Compound, Space group, System, Functional, Remark, Result
Rb2LaNb2O7, "Cmcm, No. 63", "crystal structure from r²SCAN, lattice constants ordered c < b < a", r2SCAN + spin-orbit coupling, -, mean Fermi velocity vF 5.67 ×10⁵ m/s
amorphous In-Ga-Zn oxide (In:Ga:Zn = 5:1:6), -, "O atom (bonded to 2 In, 1 Ga and 1 Zn at 2.08 to 2.14 Å), defect-free, quenched sample 4", r2SCAN with semicore states, such values missed their lab check; a learned potential made the glass, nuclear quadrupole coupling constant C_Q of ¹⁷O -2.60 MHz
a shorted capacitor of polar (Pca21) Hf0.5Zr0.5O2 (001) between W(110) electrodes, -, "8 cation planes thick, ordered alloy, bcc W strained to fit the film, abrupt single-domain model, polarization counted from cubic fluorite, with 1 O removed for each outermost cation at its top interface, polarized away from the top interface", LDA on r2SCAN+rVV10 geometries, not checked against measurements, top-contact Schottky barrier for electrons minus that of the stoichiometric contact -0.12 eV
surface reaction NH2(a) → NH(a) + H(a) on Rh(111) at a pre-existing NH coverage of 7.9 nm⁻², -, A = 1.01 nm², RPBE//rev-vdW-DF2, "the barrier may be too high, as the path starts above the reactants' lowest state", reverse activation barrier from the separately adsorbed products 0.78 eV; ΔETS relative to the clean surface (gas-phase reference for both) 1.80 eV
third transition state in the aqueous cleavage of the Si-O bond of SiH2(OH)-OSiH3 (a cluster model of hydrogen silsesquioxane) by HF with H3O⁺, -, "3 further explicit waters, etchant at 1 mol/L, its parts already together, associative path; at this point: H transfer", ωB97M-V/SMD//B3LYP-D4, -, WBI of the Si–O bond to the leaving group 0.44; partial charge on the central Si from IAO population analysis 1.41 e; IAO charge q(O) of the leaving atom -0.95 e
"alpha-cristobalite SiO2 (101) surface, single silanol coverage 4.9 /nm²", -, "reaction O-Ru(EtCp)* + O3 → O-Ru(EtCpO3)* (oxidant's insertion; following O-H* + Ru(EtCp)(dmpd) → O-Ru(EtCp)* + Hdmpd; the grafted Ru is bonded to one O and one OH of the surface; dmpd = 2,4-dimethylpentadienyl), surface supercell of 1.63 nm²", r2SCAN+rVV10, its electronic state is in doubt, ΔZPE of the transition state relative to the separated reactants 0.03 eV
NH on the bare copper (111) surface, -, "molecular adsorbate, areal density 1.14 nm⁻²", vdW-DF2, the same calculation in r2SCAN+rVV10 missed its lab check, ΔE_ads (negative means binding) -3.38 eV
"InGaZnO4 (amorphous, bare surface)", -, "surface Zn atom (bonded to 3 O, and to As of the adsorbate; 1.6 Å below the adsorbate-free surface's top heavy atom) beside intact adsorbed AsH3, adsorbed at an areal density of 0.86/nm²", r2SCAN ΔSCF on r2SCAN+rVV10 geometries, "its lab check passed, but had no case like this; one small patch, and a learned potential made the glass", "Zn 2p3/2 relative binding energy (substrate line set to zero) 0.53 eV; Zn 2p3/2 CLS in the initial-state approximation, relative to the substrate peak 0.67 eV; ΔBE_final(Zn 2p3/2) vs. substrate peak -0.14 eV"
gaseous SnMe3(NH2), -, name: amidotrimethyltin, ωB97M-V//ωB97X-D3(BJ), -, "ΔE_relax (cation, neutral geometry → cation geometry) -0.68 eV"
Mg-Si co-doped wurtzite AlN with 8.33% Mg and 8.33% Si on the cation sites, -, "(0001) film, -2% biaxial strain, one Al40Mg4Si4N48 SQS", DFT-LDA, not checked against measurements, "ε11^S (static, ⊥ c) 7.97; clamped static relative permittivity along the c axis 9.36"
elementary step Al(CH3)3Cl* + * → Al(CH3)2Cl* + CH3* on Mo(111), -, -, optB88-vdW//rev-vdW-DF2, this method puts whole depositions too far uphill, reaction energy with each species adsorbed separately -1.36 eV
cyclo[CCHCH(O)CHCH]* → CHCH(O)CHCHC* on W(110), -, -, harmonic transition-state theory on r2SCAN+rVV10//rev-vdW-DF2, the same calculation in rev-vdW-DF2 missed its lab check on barriers, "log10(kf/s⁻¹) at 200 °C 8.7; log10(kf/s⁻¹) at 300 °C 9.5; log10(kf/s⁻¹) at 400 °C 10.0; 300 °C reverse rate constant, log10(k/s⁻¹) 2.6"
Al3Ni, "Pnma, No. 62", "chemical (antisite) disorder, chemical long-range order 0.00 on a scale from 0 for random to 1 for ordered", LDA on PBEsol geometries, "the lattice partly rebuilt itself on relaxing; a cell changed shape, which a film might not allow", density of states at the Fermi level 0.34 states/(eV atom); energy per atom relative to the perfect crystal 0.162 eV per atom
conversion of HCl and Al(OH)2(SbH2)(H2O) to AlCl(OH)2(H2O) and SbH3 in an aqueous medium, -, "solutes in molecular (undissociated) form, 1 M in pure water, implicit solvation only", DLPNO-CCSD(T)/CBS//B3LYP-D4 plus ωB97M-V/SMD solvation, checked against only a few measurements, Gibbs free energy of reaction at 25 °C -121.7 kJ/mol
single Ir atom on freestanding h-BN monolayer with a 21.8° tilt grain boundary of pentagon-heptagon (5-7) pairs containing B-B bonds, -, adsorbed from below, r2SCAN+rVV10, this method missed its lab check, "vertical displacement from the sheet midplane, upward positive -2.06 Å"
β-phase ZrF4(100), -, "reaction Zr(OCH3)* + F* + Si(CH3)3(OCH3)(g) → Zr(OCH3)2* + SiF(CH3)3(g) at a top Zr atom (originally bonded to 6 F), cell area 1.54 nm²", r2SCAN+rVV10, not checked against measurements; a state may be metastable, ΔE_uptake of the ligand -0.26 eV
gas-phase dissociative ionization e⁻ + FeCp(CO)2 → FeCp(CO) + CO⁺ + 2 e⁻, -, -, PBE0-D3(BJ)//ωB97X-D3(BJ), not checked against measurements, thermochemical threshold at 0 K 15.31 eV
"TiO2:Al,Ta (rutile, 1 Al_Ti + 1 Ta_Ti in 8 f.u.)", -, "lowest-energy config. found, (110) film strained to match SnO2, s.g. Cm", HSE06 on r2SCAN+rVV10 geometries, not checked against measurements; functionals give different space groups; for one orientation of the dopants, calculated band-gap energy 3.59 eV
gaseous NbOF, -, name: fluorooxoniobium, r2SCAN-D4//ωB97X-D3(BJ), not checked against measurements, IP_vert 8.14 eV; adiabatic ionization energy 8.08 eV; vertical electron affinity (VEA) 1.10 eV
reaction HBr* → Br* + H* on N-terminated ε-TaN(10-11), -, -, RPBE//rev-vdW-DF2, the saddle is mainly another motion than the bond's breaking, Ea from the adsorbed reactant 0.06 eV; transition-state energy relative to the gas-phase reactant -0.25 eV
two-atom system of uncharged Cl and Ir in free space, -, "lowest-energy electronic solution found, vs. two non-interacting atoms", scalar-relativistic MP2, "not checked against measurements; lacks spin-orbit coupling, which matters here", potential energy of interaction with the atoms 1.6 Å apart 2.920 eV; potential energy of interaction with the atoms 1.8 Å apart -1.793 eV; potential energy of interaction with the atoms 2 Å apart -3.198 eV
single water molecule incorporated molecularly or as two hydroxyl groups in amorphous indium gallium zinc oxide (In:Ga:Zn = 1:1:4), -, "Fermi level at the conduction band minimum, against water vapour", r²SCAN, "a learned potential made the glass; not checked against measurements, and a related check on crystals missed; without dispersion", "standard deviation over sites beside voids of the formation energy (charge 0, as two hydroxyls) 0.19 eV; standard deviation over sites beside voids of the formation energy (charge 0, as a whole molecule) 0.59 eV"
the reaction Co(CH3)Cl* → CoCl* + CH3* on Co(0001), -, -, RPBE//rev-vdW-DF2, -, Ea from the adsorbed reactant 0.53 eV
ZrCl4 adsorbed on bare rutile TiO2(110), -, "coverage 0.87 per nm², intact", r2SCAN+rVV10, "not checked against measurements; depends on the slab's thickness; at best metastable, as a reacted form is lower in r2SCAN+rVV10", ΔE_ads (negative means binding) -2.27 eV
reaction AlH(Cp)* → AlH* + (Cp)* on Al-terminated Al3Ti(110), -, -, r2SCAN+rVV10//rev-vdW-DF2, this method puts whole depositions too far uphill, reaction energy with each species adsorbed separately 0.48 eV
aqueous cleavage of the Si-O bond of Si(OH)F2-OSiH3 (a cluster model of SiO2) by water (helped by NH4⁺), -, "3 added explicit waters, c(etchant) = 1 mol/L, along the associative path", r2SCAN-D4/SMD//B3LYP-D4, "this method missed its lab check; in ωB97M-V/SMD it lies below a neighboring minimum, so is no barrier from that side", G(TS2) − G(separated reactants) for H transfer at 25 °C 22.4 kJ/mol; free energy of the third activated complex (H transfer) relative to the sum of the individual reactant free energies at 25 °C 35.9 kJ/mol; Gibbs free energy of the fourth transition state (Si-O bond cleavage) relative to the separated reactants at 25 °C 44.4 kJ/mol
Hf_S defect in a free-standing 2H-MoS2 monolayer, -, -, HSE, "such sites, shapes and spins missed their lab check", "spin magnetic moment per supercell, charge state -1 1 Bohr magnetons; dNN(Hf–S), q = -1 2.57 Å; net atomic charge of Hf from Bader analysis, charge state -1 1.46 e"
amorphous Ga-Zn-O with Ga:Zn = 5:1, -, "Ga atom (bonded to 5 O at 1.84 to 2.30 Å), non-defective cell, melt-quench realization 2", LAK on r2SCAN geometries, "such values missed their lab check; a learned potential made the glass; the sign means little, as η is near 1", ⁷¹Ga quadrupolar coupling constant C_Q -19.5 MHz
bare Ru(0001), -, "reaction HfCp(NMe2)3 → Hf(C5H5)(NMe2)2* + NMe2* (HfCp(NMe2)3 = (cyclopentadienyl)tris(dimethylamido)hafnium) at a full inhibitor layer of acetic acid (bound by AcOH → C2H3O2* + ½ H2; 7.6 per nm²), less one molecule per cell,, 1.57 nm² cell, gas at 10 Pa", transition-state theory on rev-vdW-DF2//r2SCAN+rVV10, "not checked against measurements; from a constrained structure, not a true saddle; with estimated vibrations", log10 of the forward rate constant from the adsorbed state (s⁻¹) at 250 °C -33.2
"wurtzite CoO(0001) with 5.7 bridging OH per nm² (a model of cobalt's native oxide), carrying the product of MoCl5 → MoCl4* + Cl*", -, "reaction MoCl4* + H2 → MoHCl3* + HCl, 1.40 nm² surface unit cell, gas-phase pressure of 10 Pa", transition-state theory on HSE06-D3(BJ)//r2SCAN+rVV10, not checked against measurements; a lower path may exist; a spin crossing wasn't calculated; other bonds change too; the precursor's own reaction is doubtful, log10 of the reverse rate constant in s⁻¹ at 250 °C 4.5
atomic nitrogen overlayer on the silicon-terminated (021) face of C49-TiSi2 (unit cell with a < c < b), -, A = 1.36 nm², rev-vdW-DF2, "not checked against measurements; the surface itself rearranges; at best metastable in rev-vdW-DF2; may be far too high, as forms that rebuild the surface were set aside", "ΔEf per adsorbate at 16.2 nm^-2 vs. N2(g), mean -0.92 eV"
rutile TiO2, -, "(001) film coherently strained to SnO2, space group I-4, ideal rutile axes with a ≤ b", GGA-PBEsol, not checked against measurements, length of lattice vector a 4.769 Å; b 4.769 Å; unit-cell edge length c 2.891 Å; unit-cell volume per formula unit (V/Z) 32.87 Å³